Computed values

DFT (LDA) gives calcium acetylide in P1̄ a lowest optical phonon at the zone centre (negative if imaginary) of 261.6 cm⁻¹.
PET-OMAD-S (machine-learned potential) predicts that TiSc₂Mg₂ in I4/mmm (remark: doubtful: it relaxed to a cell whose proportions differ from the given one's by over 8%) has a lowest optical phonon at the zone centre (negative if imaginary) of 111.1 cm⁻¹.
DFT-r2SCAN gives CuNaBrI in P3m1 a lowest optical phonon at the zone centre (negative if imaginary) of 30.88 cm⁻¹.
SevenNet-l3i5 (machine-learned potential) gives Ti₅Ni₂RhRu₂ in R3̄m a lowest optical phonon at the zone centre (negative if imaginary) of 62.99 cm⁻¹.
DFT-PBEsol gives CoMnF₆ in R3̄ (remark: not the ground state) a lowest optical phonon at the zone centre (negative if imaginary) of 103.9 cm⁻¹.
DFT-PBEsol gives Cd₄PbS₅ in I4/mmm a lowest optical phonon at the zone centre (negative if imaginary) of 34.10 cm⁻¹.
DFT-PBEsol predicts that Si4Ge3Sn in Pmm2 (+4.5% biaxial strain in the (010) plane) has a lowest optical phonon at the zone centre (negative if imaginary) of 71.30 cm⁻¹.
DFT-PBEsol predicts that GdNi4Ga2Al in R-3m has a lowest optical phonon at the zone centre (negative if imaginary) of 86.67 cm⁻¹.
DFT-PBEsol predicts that Mo₆Ta in Fmmm has a lowest optical phonon at the zone centre (negative if imaginary) of 60.27 cm⁻¹.
DFT-r2SCAN predicts that CaMnAu2 in Fm-3m has a lowest optical phonon at the zone centre (negative if imaginary) of 54.30 cm⁻¹.
DFT-PBEsol predicts that Al₂Mo₂Ti in P4/mbm has a lowest optical phonon at the zone centre (negative if imaginary) of 39.76 cm⁻¹.
CHGNet 0.3.0 (machine-learned potential) predicts that Ni₃MgO₄ in Pm3̄n has a lowest optical phonon at the zone centre (negative if imaginary) of -250.6 cm⁻¹.
DFT-PBEsol predicts that Sn₄Au₂Cu in R3̄m has a lowest optical phonon at the zone centre (negative if imaginary) of 38.23 cm⁻¹.
PET-MAD-S 1.6 (machine-learned potential) predicts that Sc3B2N5 in I-4m2 has a lowest optical phonon at the zone centre (negative if imaginary) of -138.6 cm⁻¹.
PET-OMAD-S (machine-learned potential) gives Ta₅ZrC₄ in P3m1 a lowest optical phonon at the zone centre (negative if imaginary) of -45.19 cm⁻¹.
DFT-PBEsol gives Hg₂SrP₂ in P3̄m1 a lowest optical phonon at the zone centre (negative if imaginary) of 44.12 cm⁻¹.